[PBEsol] anatase (titanium dioxide), interstitial Br (Br_i) diffusion, path: the lowest for long-range travel, charge +1 (remark: not checked against measurements): lowest eigenvalue of the saddle-point elastic dipole tensor relative to the orientation-averaged ground state (positive for lattice expansion) = -6.5 eV, second-largest eigenvalue of the migration dipole tensor P_sad − ⟨Pgs⟩, ground state averaged over its orientations, positive sign for dilation = 1.0 eV, max. principal value of the migration dipole tensor, transition state minus orientational average of the ground state (> 0 for expansion) = 16.8 eV
[r2SCAN+rVV10] coherent, periodic multilayer of rock-salt-type SrO and BaO with layers parallel to (111), (m, n) = (2, 2) cation planes, stress σ = 0, SG R-3m, pc axes a ≤ b ≤ c (remark: this method missed its lab check): soft-mode frequency (E ∥ a) = 158 cm⁻¹, soft-mode wavenumber along b = 158 cm⁻¹, soft-mode wavenumber along c = 158 cm⁻¹, proportion of the ionic dielectric response along a arising from the soft phonon = 0.58, fractional soft-mode contribution to ε_ion along b = 0.58, proportion of the ionic dielectric response along c arising from the soft phonon = 0.58
[r²SCAN] amorphous Ga2O3, O atom (bonded to 3 Ga; 3.61 Å from the defect) at interstitial H (charge -1; as a hydroxyl; nearest metals Ga at 2.4 Å, Ga at 2.4 Å, Ga at 2.5 Å, Ga at 3.0 Å and Ga at 3.2 Å) (remark: such values missed their lab check; a learned potential made the glass; metals trap two of the electrons): oxygen-17 quadrupolar coupling C_Q = 5.37 MHz, quadrupolar asymmetry = 0.74
[r2SCAN-D4//rev-vdW-DF2] solid Ru(C17H29)(C13H19) (C17H29 has SMILES CC(C)(C)c1cc(C(C)(C)C)[c-](C(C)(C)C)c1, C13H19 has SMILES C=C(C)[CH-]C1=CCC2CC1C2(C)C), hypothetical molecular crystal, packing as in the Fe analogue, space group P212121, 4 formula units per primitive cell (remark: the same calculation in rev-vdW-DF2 missed its lab check on differences between like compounds): sublimation energy excluding zero-point and thermal contributions = 119.2 kJ mol⁻¹, latent heat of sublimation at 298 K, estimated by subtracting 2RT from the static energy = 114.2 kJ mol⁻¹, DFT-D4 dispersion term in the electronic sublimation energy = 92.9 kJ mol⁻¹
[rev-vdW-DF2 on r2SCAN+rVV10 geometries] HfSiO4 (amorphous), reaction Hf-O + CH3OH → Hf-OCH3 + H-O of one molecule with one Hf-O bond, attack on Hf bonded to 6 O, cleaving one 1.87 Å bond to O that bridges 2 Hf at 149°, site chosen for low product energy (remark: barely checked against measurements; a learned potential made the glass; other bonds change too; probably about 0.2 eV too low, to judge by coupled cluster on molecules; the search is unsure in glasses with a metal; the attacked bond doesn't fully break): TS energy (relative to the isolated molecule and bare glass) = 0.06 eV, reaction barrier measured from the molecule's most stable state beside the bond = 0.30 eV
[rev-vdW-DF2] reaction Al(Me-amd)(CH3)* → Al(CH3)* + Me-amd* on Co(0001), Me-amd: N,N'-dimethylacetamidinate (remark: this method puts whole depositions too far uphill): ΔE of reaction with adsorbates at infinite separation = 0.18 eV
[r2SCAN on HSE06 geometries] BN [F-43m], Ni on B's site, charge -1, spin 1, about Cs symmetry, nucleus: B with 4 N at 1.51 to 1.59 Å, 2.58 Å from the atom with the most spin, mean of 2 alike: ¹¹B quadrupolar coupling constant CQ = -0.57 MHz, atomic spin population (Voronoi partitioning) = 0.004 electrons
[r²SCAN] amorphous indium gallium zinc oxide with an atomic ratio of In:Ga:Zn = 3:1:1, O atom (neighbours Zn at 1.89 Å (which has 4 O), Zn at 1.94 Å (3 O), In at 2.05 Å (4 O); 2.42 Å from the defect) at an O vacancy holding one H (charge +1; as H on metal; the missing O was bonded to 2 In and 2 Zn; nearest metals Zn at 1.9 Å, Zn at 1.9 Å, In at 2.1 Å, In at 2.5 Å and Zn at 3.7 Å) (remark: such values missed their lab check; a learned potential made the glass): oxygen-17 quadrupolar coupling C_Q = 5.35 MHz, quadrupolar asymmetry = 0.67
[DD-r2SCAN] hexagonal lanthanum oxide [P-3m1], C-for-O substitution (C_O), spin-polarized, total moment 0 μB at charge state +4 and 1 μB at charge state +3, not the lowest-energy structure but a metastable one at charge state +4 (remark: one charge is never the lowest (negative U); the host also self-traps holes; such values missed their lab check): vertical emission energy for radiative capture of a hole by the defect in charge state +3 = 1.69 eV, vertical photoionisation energy for hole release from charge state +4 = 4.40 eV
[HISS] aluminum nitride, Ca–vacancy defect pair (Ca_Al–V_Al), spin-polarized, total moment 1 μB at charge state -1 and 2 μB at charge state -2, not the lowest-energy structure but a metastable one at charge state -2 (remark: the pair isn't bound at some charges; such values missed their lab check): spectral width of the emission at T = 0 K (h⁺ capture, initial q = -2) = 0.64 eV
[rev-vdW-DF2 on r2SCAN+rVV10 geometries] borosilicate glass with a 4:15 molar ratio of boron to silicon (model composition Si30B8O72), reaction Si-O + HCl → Si-Cl + H-O of one molecule with one Si-O bond, for one representative 1.62 Å Si–O bond, attacked Si coordinated by 4 O, leaving O by 2 Si, Si–O–Si angle 151° (remark: not checked against measurements; the glass is a bond-switching model): initial-state energy (molecule next to the bond) referenced to the free gas and the bare glass = -0.43 eV
[PBEsol + Kubo-Greenwood] amorphous Mo36Si24C40, melt-quenched, atoms at rest (remark: the same calculation in r2SCAN missed its lab check on glasses; glasses richer in Si come out far too low; some light atoms bonded to each other; a learned potential made the glass): residual resistivity = 245 μΩ-cm